Simulation summary

Compound  Symmetry  Case  Method  Remark  Result
CaClF  P63/mmc, no. 194  La-on-Ca substitution (La_Ca), 1 of 8 replaced  r2SCAN meta-GGA  -  substitution energy 1.6 eV
alpha-AlCaF5  -  Pb-on-Al substitution (Pb_Al), 1 of 4 replaced  DFT (PBEsol)  doubtful: it includes the strain energy of another functional's geometry  substitution energy 7.2 eV
CaGaGeH  P3m1  (11-20) surface, 6.2 Å film  optB86b-vdW  -  electron affinity 3.9 eV
Co4Fe5Pt  P4/mmm, no. 123  -  DFT (PBE)  -  density of states within about 0.4 eV of the Fermi level 0.741 states/eV per atom; spin polarisation near the Fermi level -54.54 %; largest spin moment on one atom 2.841 μB
rock-salt AgCl  Fm-3m, no. 225  (001) face, d_slab = 5.6 Å  DFT (PBEsol)  doubtful: it includes the strain energy of another functional's geometry  surface energy 0.2 J/m²
GdPd3  Pm-3m, no. 221  (111) face, d_slab = 4.7 Å  DFT (PBEsol)  -  net magnetic moment 1.8 μB per atom
AgBiP2Se6  R-3, no. 148  2D sheet, 3 monolayers  PBE0@PBE  doubtful  electron affinity 3.7 eV
Bi2VSbO8  P-1  -  DFT (PBE)  doubtful: the cell and its end members may not have kept one structure  energy of mixing from BiSbO4 and BiVO4 in the C2/c structure 8.789 meV/atom
GeBi3SbSe7  P3m1  neutral Sb interstitial, 36-atom cell, from the pure elements  DFT-LDA  doubtful: it includes the strain energy of another functional's geometry  formation energy 2.1 eV
β-Li3O4P  Pmn21, no. 31  Mg-on-Li substitution (Mg_Li) (site 1 of 2), 1 of 12 replaced  r2SCAN meta-GGA  -  net spin moment of the cell 1 μB; largest spin moment on one atom 0.098 μB
IrW  -  (100)-cut slab, with a thickness of about 11 Å  r2SCAN meta-GGA  -  density of states within about 0.2 eV of the Fermi level 0.665 states/eV per atom
phenacite-type Ge3N4  -  -  PET-OMat-S+D3(BJ) (machine-learned potential)  -  highest zone-centre vibration of the computed cell 882.7 cm⁻¹
C5Si4Sn  R3m, no. 160  neutral C-on-Si antisite defect (C_Si) (site 2 of 4), supercell size: 30 atoms  DFT (PBEsol)  -  mean outward shift of the defect site's first shell of neighbours -0.223 Å; largest shift of a host atom 0.232 Å
Föppl-structure LiO  -  neutral missing Li atom (V_Li) (site 2 of 2), 32-atom simulation cell, O-rich chemical potentials  MACE-MPA-0 (machine-learned potential)  -  formation energy -0.1 eV
HNi  -  (001)-cut slab, ~7 Å thick, outermost Ni replaced by Li  AM05  -  calculated band gap 0.0 eV
Mo2O8Zr  P-3m1, no. 164  2D sheet, 3 monolayers  vdW-DF-cx  -  cleavage energy 0.5 J/m²
C2Ge5Si  R3m, no. 160  Al-on-Si substitution (Al_Si), 1 of 4 replaced  DFT (PBEsol)  -  lattice constant a 3.563 Å; lattice constant c 36.53 Å; mean distance from the doped site to its 4 nearest neighbours 2.356 Å; change in volume per atom 0.015 %
HfS4Zr  P21/m, no. 11  (010) face, d_slab = 5.6 Å  DFT (PBE)  -  ionization potential 5.0 eV
TiVO4  Pmn21  (100) surface, 8.7 Å film  r2SCAN meta-GGA  -  calculated band gap 0.0 eV
Al3Zr  C2/m, no. 12  -  DFT (PBE)  -  lattice constant a 5.675 Å; lattice constant b 5.676 Å; lattice constant c 9.129 Å
Tl2FeGeTe4  I-42m  -  DFT (PBE)  -  net magnetic moment 0.5 μB per atom
PbS2Sn  P4/mmm, no. 123  (110) face, d_slab = 8.7 Å  r2SCAN meta-GGA  -  ionization potential 3.8 eV
GeO3Ti  -  2D sheet  DFT (PBEsol)  -  ionization potential 5.7 eV
LaPd2Sb2  P4/nmm, no. 129  -  DFT (PBE)  -  density of states within about 0.2 eV of the Fermi level 0.334 states/eV per atom
CdTe2Zn  I-42d, no. 122  (110) face, d_slab = 8.9 Å  DFT (PBE)  doubtful: it includes the strain energy of another functional's geometry  surface energy 0.2 J/m²
Cl8TiZr  P2, no. 3  -  PBE+D3(BJ)  -  shear modulus (Hill average) 6.84 GPa; Young's modulus (Hill average) 17.35 GPa; highest zone-centre vibration of the computed cell 439.4 cm⁻¹; energy of mixing from TiCl4 and ZrCl4 in the P2/c structure 1.872 meV/atom
MoS2Te2W  P3m1, no. 156  -  PBE+D3(BJ)  -  lattice constant a 3.318 Å; lattice constant c 12.80 Å
CdO2Zn  P3m1, no. 156  -  r2SCAN meta-GGA  -  formation energy -1.4 eV per atom
CoPW  Pnma, no. 62  Mn-on-Co substitution (Mn_Co), 1 of 8 replaced  MACE-MPA-0 (machine-learned potential)  -  substitution energy -0.3 eV
Ni2B  I4/mcm  P substituting for B, 1 in 8  DFT (PBEsol)  -  density of states within about 0.4 eV of the Fermi level 0.565 states/eV per atom
SnSi7C8  Cm  neutral C vacancy (site 8 of 8), 32-atom cell  GFN1-xTB (tight binding)  -  calculated widest gap near the Fermi level 0.279 eV; calculated gap between filled and empty levels 0.000 eV
SnSi5C6  P31m  -  DFT (PBE)  -  calculated widest gap near the Fermi level 2.457 eV; calculated gap between filled and empty levels 2.457 eV